Computed values

According to DFT (r2SCAN), trigonal Co2RuMo3Si3(11-20) surface in #156 (t_film = 7.9 Å) has a mean distance to the nearest neighbour of 2.318 Å, a distance between the film's outermost nuclei of 6.064 Å and a shortest distance between two atoms of 2.246 Å.
At the DFT (PBEsol) level, tetragonal SnZr2 in #139 (remark: without LO-TO splitting) shows a top optical phonon of 197 cm⁻¹.
According to r2SCAN+rVV10, orthorhombic Bi2Sb2SeTe5 in #44 has a density of states within about 0.4 eV of the Fermi level of 0.541 states/eV per atom.
According to DFT (PBEsol), tetragonal NiRuTi2Sb2(110) surface in #122 (t_film = 8.5 Å) has an electron affinity of 4.15 eV.
According to DFT (PBEsol), monoclinic SnNiAuIn(010) surface in #12 (t_film = 6.2 Å) has a surface energy of 1.05 J/m².
At the DFT (PBEsol) level, W2Ru2Cu3Ni in Fmmm shows a bulk modulus of 258 GPa.
According to r2SCAN+D3(BJ), orthorhombic ZnHg2S3(100) surface in #36 (t_film = 6.0 Å) has a surface energy of 0.40 J/m².
At the r2SCAN+SOC level, tetragonal Al2ScLa(110) surface in #123 (t_film = 5.0 Å) shows a work function of 2.90 eV.